First-principles data

Compound & Space group & Case & Theory & Calculated minimum direct band gap [eV] & expt. \\
\hline
Zn2SeTe & P3m1 & at 0.5 GPa & HSE06 hybrid DFT & 1.464 & ZnSe0.5Te0.5 (alloy, F-43m) at ambient pressure: band gap = 2.12 eV \\
orthorhombic IrPS & Pmn21 & - & HSE06 hybrid DFT & 2.474 & - \\
triclinic AlGaIn2Sb3As & P1 & - & HSE06 hybrid DFT & 0.807 & - \\
trigonal InCdTlCl6 & P312 & - & DD-r2SCANH & 6.196 & - \\
stannite ZnCu2SiTe4 & I-42m & [110] axis strained by +1.5%, remaining dimensions unchanged & r2SCAN meta-GGA & 0.481 & unstrained ZnCu2SiTe4 (stannite, I-42m): band gap = 1.47 eV (300 K, direct) \\
In2Al3N5 & R3m & at 5 GPa & DSH+SOC & 2.597 & - \\
monoclinic Li2SiTe3 & Cc & - & HSE06 hybrid DFT & 2.476 & - \\
Hf3ZrO8 & C2/m & - & r2SCAN+rVV10 & 4.306 & - \\